zirconium nitride (ZrN) in Fm-3m, no. 225 (lattice parameters set to TiN values) was studied in DFT-PBEsol, where its K0 equals 669 GPa. Experiment gives unstrained ZrN (cubic rocksalt, Fm-3m) a bulk modulus of 249 GPa. Al4Se3S in Pm was studied in PBE+D3(BJ), where its directionally averaged hole effective mass (harmonic mean) equals 0.463 m_0, its Hill shear modulus equals 18.88 GPa, its VRH-averaged elastic modulus E equals 47.10 GPa and its Hill-averaged Poisson ratio equals 0.248. A nanosheet of Ge₃SnO₄ was studied in hybrid DFT (HSE06), where its calculated lowest direct band-gap energy E_dir equals 3.911 eV. Within rev-vdW-DF2, AlB₂N₃ in Amm2, no. 38 is found to have an electron effective mass m* of 0.49 m_0. GaInN₂ in Pmc2₁, no. 26 (uniaxial strain ∥ [010]: +1.5%) was studied in PET-MAD-S 1.6 (machine-learned potential) (remark: without LO-TO splitting), where its ω_max(Γ) equals 654 cm^-1. vanadyl phosphate (VPO₅) in C2/m, no. 12 was studied in WC, where its directionally averaged hole effective mass (harmonic mean) equals 2.232 m_0. Within MACE-MPA-0 (machine-learned potential), NbTiMo₂N₄ in Pmmm, no. 47 is found to have a volume per atom of 10.3 A^3/atom. Within r2SCAN+D4, Li₆O₂ClBr in P4/mmm, no. 123 (uniaxial strain ∥ [001]: +3.6%) is found to have a calculated lowest direct band-gap energy E_dir of 5.120 eV. TiPt₄Si₃ in Pm, no. 6 (-2.4% biaxial strain parallel to (010)) was studied in DFT-PBE, where its density of states within about 0.2 eV of the Fermi energy equals 0.387 states/eV per atom. MgSrSe₂ in R-3m, no. 166 was studied in GLLB-SC, where its electron effective mass m* equals 0.42 m_0. Within DFT-PBE, ZnBe₃O₃Se in Pm, no. 6 is found to have an electron effective mass m* of 0.38 m_0. Within MACE-MPA-0 (machine-learned potential), InCuSSe in I2₁2₁2₁, no. 24 (-1.5% biaxial strain parallel to (001)) is found to have an E(ε) − E(0) of 1.910 meV per atom and a direction-averaged in-plane stress σip (positive for tension) of -0.867 GPa. Al₅IrCo in Cm, no. 8 was studied in DFT-PBE, where its calculated band gap Eg equals 0.00 eV. Within DFT-PBE, willemite-II silicon nitride (under 1.5 GPa pressure) is found to have a density of 3.426 g/cc, a mean nearest-neighbor separation of 1.753 Å and a min. NN distance for Si of 1.753 Å. As measured, Si3N4 (phase not stated) at ambient pressure has a density of 3.2 g/cm³. MgLi₂ in Fd-3m, no. 227 was studied in DFT (LDA), where its density of states within about 0.2 eV of the Fermi energy equals 0.540 states/eV per atom. Within DFT-PBE, nickel(II) sulfide (NiS) in Fm-3m, no. 225 is found to have a cell parameter a of 4.738 Å, a density of 5.669 g/cc, a mean nearest-neighbor separation of 2.369 Å, a shortest bond length from Ni to its first coordination sphere of 2.369 Å and a first-shell Ni bond distance (max.) of 2.369 Å. In the lab, NiS (millerite, R3m) shows a density of 5.3 g/cm³. Within MACE-MPA-0 (machine-learned potential), CuCo in P-6m2, no. 187 (remark: without LO-TO splitting) is found to have an ω_max(Γ) of 245 cm^-1. AgW in R-3m, no. 166 was studied in DFT-PBEsol, where its density of states within about 0.2 eV of the Fermi energy equals 0.651 states/eV per atom, its mean magnitude of the group velocity on the Fermi surface equals 5.857 10⁵ m/s and its E − E(Cmmm) equals -58.99 meV per atom. Within PET-OMAD-S (machine-learned potential), a sheet of ScSbSeTe2 (-2.4% biaxial strain in its plane) is found to have an E(ε) − E(0) of 7.178 meV per atom and a mean normal membrane stress (tension positive) of -1.742 N/m. Ga2InBAs4 in Pm (+2.4% biaxial strain in the (001) plane) was studied in SevenNet-l3i5 (machine-learned potential), where its E(ε) − E(0) equals 7.120 meV per atom and its direction-averaged in-plane stress σip (positive for tension) equals 2.088 GPa. tantalum disilicide (TaSi₂) in I4/mmm, no. 139 (lattice parameters set to WSi₂ values) was studied in DFT-PBE, where its density of states within about 0.2 eV of the Fermi energy equals 0.272 states/eV per atom. Within DFT-PBEsol, TlCs₃Cl₆ in Fm-3m, no. 225 is found to have a volume per atom of 37.9 A^3/atom. Within r2SCAN+rVV10, Mo₄Te₃ in R-3m, no. 166 (remark: doubtful: it includes the strain energy of another functional's geometry) is found to have an E_form of 0.42 eV per atom. Si₃Ge₂Sn in P3m1, no. 156 (uniaxial strain ∥ [0001]: -1%) was studied in r2SCAN+rVV10 (remark: doubtful: so small a gap may close between the k-points), where its calculated band gap Eg equals 0.03 eV. MoWN₂ in P-3m1, no. 164 was studied in DFT-PBE, where its volume per atom equals 10.1 A^3/atom. BiAuCs₂Br₆ in P4/mmm, no. 123 (under 2 GPa pressure) was studied in SevenNet-l3i5 (machine-learned potential), where its volume per atom equals 35.2 A^3/atom. Within PET-OMAD-S (machine-learned potential), HgCd₂S₂Se in Imm2, no. 44 is found to have an E_form of -0.47 eV per atom. BiMg₂ in I4/mmm, no. 139 was studied in DFT (LDA), where its wavenumber of the lowest-lying optical phonon at the Brillouin zone centre (negative if imaginary) equals 59.32 cm^-1. Al₃PAsSb in P3m1, no. 156 (under 2 GPa pressure) was studied in HSE06@PBE, where its calculated band gap Eg equals 1.07 eV. CdInAlO4 in R3m (-2% uniaxial strain along [0001]) was studied in DFT-PBE, where its volume per atom equals 12.7 A^3/atom. Ti₂SeTe₃ in P3m1, no. 156 (lattice parameters set to Mo₂SeTe₃ values) was studied in PBE+D3(BJ), where its mean nearest-neighbor separation equals 2.668 Å and its mean distance between the titanium site and the 6 closest atoms equals 2.691 Å. ZnMgO₂ in P4/mmm, no. 123 (uniaxial strain ∥ [100]: +1%) was studied in DFT (LDA) (remark: without LO-TO splitting), where its ω_max(Γ) equals 522 cm^-1.